First-principles data

amorphous SrTiO3 network, reaction Ti-O + HCl → Ti-Cl + H-O of one molecule with one Ti-O bond, at one 1.78 Å bond picked for a low product, with the attacked Ti bonded to 4 O, and the leaving O to 1 Ti and 3 Sr at angles of 91°, 107° and 148° to the bond, before the molecule comes; r2SCAN+rVV10 (remark: a learned potential made the glass); partial charge of the attacked titanium from Bader analysis: 2.14 e; AIM charge on the departing oxygen atom: -1.29 e
amorphous TiO2 network, reaction Ti-O + HCl → Ti-Cl + H-O of one molecule with one Ti-O bond, at one 2.08 Å bond picked for a low transition state and for a low product, with the attacked Ti bonded to 5 O, and the leaving O to 2 Ti at an angle of 143° to the bond, in the product; r2SCAN+rVV10 (remark: a learned potential made the glass; other bonds change too; the molecule falls apart with no barrier; the attacked bond doesn't fully break); partial charge of the attacked titanium from Bader analysis: 2.31 e; AIM charge on the departing oxygen atom: -1.24 e; Bader charge of the molecule-derived Cl: -0.65 e; q_Bader(transferred H): 0.66 e